intermetallic PtAg3 (Pm-3m), Fe_Ag center, 16.7% Fe-doped by hybrid DFT (HSE06) -> near-Fermi-level density of states (DOS, window half-width ≈ 0.4 eV) 0.203 states/eV per atom, spin polarization near the Fermi level -3.18 %, total spin magnetic moment of the cell 3.88 μ_B, highest spin moment of any atom 3.669 μ_B